Simulation summary

Compound; Symmetry; Case; Theory; Remark; Result
a-TiO2 with a surface OH coverage of 4.1 per nm²; -; (cyclopentadienyl)trimethoxohafnium adsorbed, 1.46 nm² cell, gas at 10 Pa; transition-state theory on optB88-vdW//r2SCAN+rVV10; "not checked against measurements; one patch of a glass that a learned potential made"; log10(θ) at adsorption-desorption equilibrium for the intact molecule, 250 °C, reactions ignored -0.2
4-atom Pd cluster on CH3-terminated Si(111), with one CH3 per top-layer Si atom; -; unreacted with the surface; rev-vdW-DF2; "the same calculation in r2SCAN+rVV10 missed its lab check; a much lower form may have been missed; rests on an intact structure that is metastable against reacting with the surface; the flat form isn't level"; energy of the heaped or upright form less the flat-lying form -1.44 eV
low-density a-InGaZnO4 model with ρ = 4.75 g·cm⁻³; -; "In atom (bonded to 5 O; 2.55 Å from the defect) at interstitial H (charge +1; as a hydroxyl; nearest metals Zn at 2.5 Å, In at 2.6 Å, Ga at 2.6 Å, Zn at 2.6 Å and Zn at 2.8 Å)"; r²SCAN; "not checked against measurements; a learned potential made the glass; includes a lasting rearrangement of the glass; without the cell's charged background, about 0.2 eV higher per unit of positive charge; with the core hole its sign may differ"; "ΔE_B(In 1s, initial state) with respect to the pristine-film In average 0.10 eV; initial-state In 1s core-level binding energy shift relative to the same atom in the defect-free structure 0.03 eV"
product complex of the gas-phase oxygen transfer Rh(acac) + N2O → RhO(acac) + N2; -; "triplet; acac: acetylacetonate"; PW6B95-D3(BJ)//ωB97X-D3(BJ); "not checked against measurements; a ground state's spin is unsure"; ΔH_298 with respect to the isolated reactants -266.7 kJ/mol
IrAl; Pm-3m; suspended (100)-oriented film, 1.95 nm in thickness,, 13 atomic layers, both faces Al-terminated, 300 K, current along [010]; RPBE on rescaled r2SCAN geometries; "not checked against measurements; the relaxation wasn't fully converged"; "ballistic-limit G/W 10.6 G₀/nm; Sharvin conductance per unit area 0.418 ×10¹⁵ S/m²; ballistic G/A as a fraction of the bulk value 1.21; (σ/τ)/(σ/τ)_bulk at equal constant τ 0.993; majority-spin fraction of the ballistic conductance 59 %"
a-SiO2 with a surface OH coverage of 4.1 per nm²; -; "reaction [C5H13O2Si]* + Ru(tmm)(CO)3 → [C5H13O2Si]Ru(tmm)(CO)2* + CO (Ru(tmm)(CO)3 = tricarbonyl(trimethylenemethane)ruthenium) at a full inhibitor layer of trimethoxy(propyl)silane (bound by Si(nPr)(OMe)3 + H* → SiC5H13O2* + CH4O; 2.8 per nm²), 1.45 nm² cell, gas at 10 Pa"; transition-state theory on HSE06-D3(BJ)//r2SCAN+rVV10; "not checked against measurements; one patch of a glass that a learned potential made; the separated products may be too high; the slab has a lower form; with estimated vibrations"; "−k_B d ln k_des/d(1/T) of the gaseous product at 250 °C 0.18 eV; log10[k_des(product) (s⁻¹)] at 250 °C 11.7"
pristine rhodium (111) substrate; -; "C atom (bonded to 3 C and Ru; C-C 1.45 to 1.51 Å, C-Ru 2.29 Å) of intact adsorbed Ru(EtCp)2, coverage 1.01 per nm²"; PBEsol ΔSCF on r2SCAN+rVV10 geometries; "not checked against measurements; partly dissociated, with a bond stretched by over 18%"; core-level C 1s binding-energy shift (relative to C bonded to 3 C and Ru in gaseous Ru(EtCp)2, after adding the adsorbate-free surface's work function) -0.71 eV
otherwise uncovered (10-10) GaN at a lateral lattice strain of +3.0%; -; reaction CH3* + H* → CH4(g) (recombinative desorption) at two bonded surface atoms (Ga-CH3 and N-H), 1.40 nm² cell; transition-state theory on RPBE//r2SCAN+rVV10; r2SCAN+rVV10 missed its lab check on barriers; "log10(k/s⁻¹) at 700 °C 1.9; log10(k/s⁻¹) at 900 °C 3.9; log10(k/s⁻¹) at 1100 °C 5.3"
dinickel silicide; Pnma; O interstitial, most stable site, O next to 2 Si and 4 Ni; r²SCAN; -; "minimum O-Si distance 1.75 Å; minimum O-Ni distance 2.05 Å; distance from O to the nearest ideal Si lattice site 1.60 Å"
deprotonation of [MoOF4(HF)] to [MoOF5]⁻ and H⁺ in aqueous solution; -; -; LC-ωPBE-D3(BJ)/SMD//B3LYP-D4 with no outer waters and a literature proton hydration energy; "the same calculation in ωB97M-V/SMD missed its lab check; the method's mean absolute error on like measurements is 4.1 log units"; ionisation constant pKa at 25 °C -11.0
gaseous indium tribromide (InBr3); -; In atom (bonded to 3 Br), isolated molecule; PBEsol ΔSCF on r2SCAN+rVV10 geometries; its lab check passed, but lacked some of these elements; In 3d5/2 chemical shift with respect to In bonded to 3 C in trimethylindium (TMI) vapor 2.27 eV
dissociative electron ionisation of an isolated SiBrI2 molecule giving neutral SiI2, Br⁺ and 2 outgoing electrons; -; -; PBE0-D3(BJ)//ωB97X-D3(BJ); not checked against measurements; thermochemical onset at 0 K 14.20 eV
isolated neutral F–Zn diatomic system; -; lowest electronic state found, positive if the Zn end is positive; scalar-relativistic r2SCAN; -; "dipole moment μ at an interatomic distance of 1 Å -1.91 D; dipole moment μ at an interatomic distance of 1.1 Å -0.99 D; dipole moment μ at an interatomic distance of 1.2 Å -0.28 D; dipole moment μ at an interatomic distance of 1.3 Å 0.32 D; dipole moment μ at an interatomic distance of 1.4 Å 0.87 D; dipole moment μ at an interatomic distance of 1.5 Å 1.40 D"
amorphous In-Ga-Zn oxide (In:Ga:Zn = 1:3:2); -; "O atom (bonded to 1 In, 1 Ga and 1 Zn; 3.15 Å from the defect) at an O vacancy (charge 0; the missing O was bonded to 2 Ga and 1 Zn; nearest metals Ga at 1.5 Å, Ga at 1.8 Å, Zn at 2.7 Å, Ga at 3.4 Å and Zn at 3.5 Å)"; r²SCAN; "such values missed their lab check; a learned potential made the glass"; "¹⁷O quadrupole coupling constant (C_Q) 4.25 MHz; electric-field-gradient (EFG) asymmetry η 0.28"
pristine (-111) facet of m-ZrO2; -; "surface Zr atom (bonded to 6 O, and to N of the adsorbate; 0.8 Å below the adsorbate-free surface's top heavy atom) beside intact adsorbed SiMe2(NMe2)2, coverage 0.75 per nm²"; r2SCAN on r2SCAN+rVV10 geometries; -; "ground-state q_Bader(Zr) 2.64 e; atoms-in-molecules (AIM) charge on Zr with the core vacancy present and its charge counted 2.68 e"
interstitial Rh in amorphous Ru50Zr50; -; relaxed from the largest voids, mean over sites; RPBE on r2SCAN geometries; "the same calculation in r2SCAN missed its lab check; a learned potential made the glass; single hops understate the barrier to diffusion"; smallest single-jump activation barrier 1.00 eV
F on O's site in amorphous In-Ga-Zn oxide (In:Ga:Zn = 1:2:1); -; at an O site originally bonded to Ga at 1.84 Å, Zn at 1.92 Å, In at 2.10 Å; HSE06 (relaxed in HSE06); "a learned potential made the glass; not checked against measurements; one site in one model"; (+1/-1) defect level below the bottom of the conduction band -0.41 eV
V_O–2H complex near the interface of a-Al2O3 on a-InGa3Zn2O8; -; 1.2 Å into the amorphous Al2O3 from interface 1; HISS; "one site in one model; a metastable level in HSE06; the glass itself may hold the carrier; includes a wider rearrangement of the stack; the same calculation in HSE06 missed its lab check"; (+1/0) charge transition level above the VBM of amorphous InGa3Zn2O8 3.24 eV
non-crystalline Ga-Zn oxide of metal composition Ga:Zn = 2:1; -; "Zn atom (bonded to 4 O; 2.39 Å from the defect) at an O vacancy holding two H (charge +2; as one H on metal and a hydroxyl; the missing O was bonded to 3 Ga; nearest metals Ga at 1.6 Å, Ga at 2.0 Å, Ga at 2.3 Å, Zn at 3.1 Å and Ga at 3.2 Å)"; HSE06 on r2SCAN geometries; "such values missed their lab check; a learned potential made the glass"; ⁶⁷Zn quadrupolar coupling constant C_Q -26.0 MHz
a-InGaZnO (In:Ga:Zn = 2:1:3); -; O atom (bonded to 3 In and 1 Zn at 1.97 to 2.30 Å), defect-free, quenched sample 1; r²SCAN; "such values missed their lab check; a learned potential made the glass"; "¹⁷O quadrupole coupling constant (C_Q) -2.02 MHz; electric-field-gradient (EFG) asymmetry η 0.47"
HfSiO4; I41/amd; N on O's site next to interstitial H, charge -1, spin 1/2, about C1 symmetry, nucleus: O with 1 Si at 1.61 Å and 2 Hf at 2.18 to 2.19 Å, 2.19 Å from the atom with the most spin; HSE06; this charge is never the stable one; "isotropic part of the ¹⁷O hyperfine tensor 7.73 MHz; anisotropic part b of the ¹⁷O hyperfine interaction (A∥ = a_iso + 2b) -1.42 MHz; net spin within the atom's Voronoi cell 0.044 electrons; local s-channel spin population (PAW-sphere projection) -0.001 electrons; spin-up minus spin-down p occupation in the atom's PAW sphere -0.002 electrons"
perovskite SrTiO3:Ba (3 Ba_Sr per 4 f.u.); -; lowest arrangement found, (110) film clamped to the lattice of SrRuO3, space group Pmm2; r2SCAN+rVV10; "not checked against measurements; for one orientation of the dopants"; "total-energy difference (strained minus stress-free cell) 33.5 meV per formula unit; ½(σ_11 + σ_22) in the film plane (positive when tensile) -5.7 GPa; misfit strain u_m (biaxial, u_m > 0 for tension) -1.72 %"
SH-decorated oxygen vacancy close to the a-SiO2/a-InGaZnO4 interface in model 2; -; 0.5 Å into the amorphous InGaZnO4 from interface 1; r²SCAN; "one site in one model; includes a wider rearrangement of the stack; the passivant doesn't stay bonded at the defect; not checked against measurements"; E_B vs. free SH radical, positive if bound, constant charge +1 4.63 eV
polar tetragonal (P4mm) PbZr0.5Ti0.5O3(001) slab between the (001) faces of two short-circuited aluminum electrodes; -; 17 cation planes thick, ending in (Zr,Ti)O2, ordered alloy, fcc Al strained to fit the film, abrupt single-domain model; r2SCAN+rVV10; "this method missed its lab check; carriers spilled into the film in r2SCAN+rVV10, so barriers and fields reflect a pinned band edge, not the interface; includes any change in the interface's bonding"; "change in electron Schottky barrier height on polarization reversal (P away from minus toward the electrode) -0.91 eV; change in electron barrier height on polarisation reversal (away from the electrode minus towards it, rescaled to a thick film) -0.84 eV; effective interfacial screening length -0.044 Å"